DFT results

With PBEsol, we obtain for hexagonal Ti6VSiC4 in P-6m2, hexagonal (under biaxial strain of +2% in the (10-10) plane) a magnetization M of 0.06 μ_B/atom.

With HSEsol, we obtain for MgCuO2 in P-6m2 a magnetization M of 0.25 μ_B/atom.

Calculations on orthorhombic TiVO4 (titanium vanadium oxide) in Cmmm, orthorhombic (under biaxial strain of -0.5% in the (010) plane) with PBEsol yield a magnetization M of 0.17 μ_B/atom.

With PBE, we obtain for trigonal LaFe2As2 (lanthanum iron arsenide) in P3221, trigonal a magnetization M of 0.20 μ_B/atom.

Calculations on hexagonal Co-Ni compound CoNi in P63/mmc, hexagonal with rSCAN yield a magnetization M of 1.23 μ_B/atom. Experimentally, Co0.5Ni0.5 (alloy, Fm-3m) has a saturation moment per atom of 1.14 μB.

Calculations on cubic Ti-Co-Bi compound TiCo2Bi in Fm-3m, cubic with PBE yield a magnetization M of 0.46 μ_B/atom.

Calculations on monoclinic MnGeS2 in C2/m, monoclinic (under biaxial strain of -0.5% in the (001) plane) with HSE06 yield a magnetization M of 0.00 μ_B/atom.

With PBE, we obtain for hexagonal ZrFe6Ge6 (zirconium iron germanide) in P6/mmm, hexagonal a magnetization M of 0.00 μ_B/atom.

Calculations on ZrNiSi2 in P4/mmm (on the lattice of TiNiSi2) with PBEsol yield a magnetization M of 0.00 μ_B/atom.

With LAK, we obtain for tetragonal PbCr2GeO6 in P4mm, tetragonal a magnetization M of 0.40 μ_B/atom.

With mBJ, we obtain for SrFe2HfO6 in R3 (+3% biaxial strain in the (0001) plane, other dimensions held) a magnetization M of 0.00 μ_B/atom.

With PBE+U, we obtain for trigonal LaMnSbO6 in P-31c, trigonal a magnetization M of 0.33 μ_B/atom.

Calculations on Sr2TiMnO6 in Fm-3m (-1.2% biaxial strain in the (001) plane) with LDA yield a magnetization M of 0.30 μ_B/atom.

Calculations on tetragonal Mn-Fe-Pd-Ni compound MnFe2Pd2Ni7 in P4mm, tetragonal (under biaxial strain of +2% in the (001) plane) with PBEsol yield a magnetization M of 1.19 μ_B/atom.

Calculations on cubic Ru-Co-Ag-Al compound RuCoAgAl in F-43m, cubic with PBE yield a magnetization M of 0.48 μ_B/atom.

Calculations on CrN in I4/mmm (+0.75% shear strain between [110] and [001]) with r2SCAN yield a magnetization M of 0.00 μ_B/atom.

Calculations on orthorhombic Mn-Fe compound MnFe2 in Fmmm, orthorhombic ([001]–[100] shear strain: +1.5%) with LAK yield a magnetization M of 2.83 μ_B/atom.

With r2SCAN, we obtain for elpasolite Rb2NaCrF6 a magnetization M of 0.30 μ_B/atom.

Calculations on tetragonal ReMn2O6 (rhenium manganese oxide) in P42/mnm, tetragonal with PBE+U yield a magnetization M of 1.00 μ_B/atom.

Calculations on trigonal CrAl2F9 (chromium aluminum fluoride) in P-3m1, trigonal with PBE+U yield a magnetization M of 0.25 μ_B/atom.

Calculations on tetragonal CrVO4 (chromium vanadium oxide) in P-421m, tetragonal with PBE yield a magnetization M of 0.50 μ_B/atom.

With PBE, we obtain for orthorhombic TiRu2IrO8 (titanium ruthenium iridium oxide) in Pmmm, orthorhombic a magnetization M of 0.01 μ_B/atom.

With optB88-vdW, we obtain for monoclinic GaVTe4 (gallium vanadium telluride) in P2/m, monoclinic a magnetization M of 0.00 μ_B/atom.

Calculations on orthorhombic Ni-Fe compound Ni3Fe in Pmmn, orthorhombic with PW91 yield a magnetization M of 1.13 μ_B/atom. Experiment gives Ni3Fe (Cu3Au type, Pm-3m) a saturation moment per atom of 1.2 μB (ordered, approximate).